Computed values

Within SCAN+rVV10, Nb4WSi3 (I4/mcm) (remark: doubtful: it includes the strain energy of another functional's geometry) is found to have an energy of formation of -0.60 eV/atom.

the cubic K2GeF6(110) surface (film thickness 5.8 Å) was studied in GAM (remark: doubtful: it includes the strain energy of another functional's geometry), where its surface energy equals 0.17 J/m2.